Task: estimate the r²SCAN result for Y₄Pd₃Au (Pmm2).
Answer: elastic tensor component C11 108 GPa, elastic tensor component C12 73.8 GPa, elastic tensor component C13 64.3 GPa, elastic tensor component C22 124 GPa, elastic tensor component C23 84.1 GPa and elastic tensor component C33 134 GPa

Q: What does r²SCAN give for ZrAgAu₆ (C2/m)?
A: The elastic tensor component C44 is 34.4 GPa, the elastic tensor component C55 is 23.4 GPa, the elastic tensor component C66 is 53.8 GPa, the elastic tensor component C15 is -10.2 GPa, the elastic tensor component C25 is 6.0 GPa and the elastic tensor component C35 is 14.0 GPa.

Q: What does r2SCAN+rVV10 give for BaAl2Se4 (P4/nbm)?
A: The elastic tensor component C11 is 53.0 GPa, the elastic tensor component C12 is 18.5 GPa, the elastic tensor component C13 is 18.5 GPa, the elastic tensor component C33 is 90.3 GPa, the elastic tensor component C44 is 19.2 GPa and the elastic tensor component C66 is 15.1 GPa.

Q: What does r²SCAN give for ErNiAl₄ (Cmcm)?
A: The elastic tensor component C44 is 58.4 GPa, the elastic tensor component C55 is 91.1 GPa and the elastic tensor component C66 is 74.5 GPa.